Simulation summary

crystal & case & method & remark & change in the mean O 1s − In 3d binding-energy difference relative to crystalline In2O3, highest of 7 quenched samples [eV] & 1σ scatter of the shift in mean BE(O 1s) − mean BE(In 3d) over 7 quenched structures [eV] & Δ⟨BE(O 1s) − BE(Zn 2p)⟩ vs crystalline ZnO, mean of 7 quenched samples [eV] & sample-minus-crystalline ZnO shift in the mean O 1s − Zn 2p binding-energy difference, min over 7 quenched samples [eV] & change in the mean O 1s − Zn 2p binding-energy difference relative to crystalline ZnO, highest of 7 quenched samples [eV] & 1σ scatter of the shift in mean BE(O 1s) − mean BE(Zn 2p) over 7 quenched structures [eV] \\
\hline
amorphous In-Ga-Zn oxide (In:Ga:Zn = 2:1:3) & defect-free & r2SCAN ΔSCF & such values missed their lab check; a learned potential made the glass & 0.13 & 0.07 & -0.39 & -0.51 & -0.31 & 0.07 \\